Computed values

[DFT (r2SCAN)] Zr5Si2Te2 (space group Cmce): free-carrier plasma frequency = 1.39 eV, vF,rms = 2.43 ×10⁵ m/s, λ × ρ0 = 68.3 ×10⁻¹⁶ Ω m², lowest Drude plasma frequency = 1.22 eV, maximum plasma frequency = 1.64 eV, ρ0λ along the best axis = 52.6 ×10⁻¹⁶ Ω m²
[DFT (r2SCAN)] Zn5NiLa6 (space group Immm): λ at the reflectance dip = 660 nm, reflectivity at the dip wavelength = 57 %
[DFT (r2SCAN)] V8Ti (space group I4/mmm): Ti-site Vzz = -4.83 ×10²¹ V/m², EFG asymmetry (Ti) = 0.70, modulus of the titanium nuclear quadrupole coupling e²Qq/h = 28.9 MHz, highest nuclear quadrupole resonance frequency of titanium = 5.86 MHz
[r²SCAN+rVV10] CrNiCs2Se4 (space group C2/c): me* = 7.60 m_0